With transition-state theory on r2SCAN+rVV10 (no better than guessing on published processes), we obtain for the initial uptake of (1,3-cyclohexadiene)(p-cymene)ruthenium after the inhibitor (dimethylamino)trimethylsilane (100 Pa; a layer with a one-molecule gap in each cell wherever it stays, which leaves SiOCH with none) on uncovered Ru(0001) compared with a SiOCH surrogate, methylated amorphous SiO$_2$ carrying 2.8 Si-bound CH$_3$ and 1.4 OH per nm² (P$_{prec}$ = 10 Pa) (remark: this method missed its lab check on sticking probabilities; first steps on ideal surfaces, not a film's selectivity; one patch of a glass that a learned potential made; the limits are for a further step that takes 1 s or no time; the slab may have a lower form; this approach missed its lab check on selectivity; uptake on Ru(0001) may be too high; uptake on SiOCH may be too low) a minimum log10 ratio of the uptake rate on Ru(0001) to that on SiOCH at 150 °C of 8.4, a minimum log10 ratio of the uptake rate on Ru(0001) to that on SiOCH at 250 °C of 8.2, a minimum log10 ratio of the uptake rate on Ru(0001) to that on SiOCH at 350 °C of 3.7, an upper limit of log10(R_Ru(0001)/R_SiOCH) for uptake at 150 °C of 13.7, an upper limit of log10(R_Ru(0001)/R_SiOCH) for uptake at 250 °C of 15.0 and an upper limit of log10(R_Ru(0001)/R_SiOCH) for uptake at 350 °C of 15.8.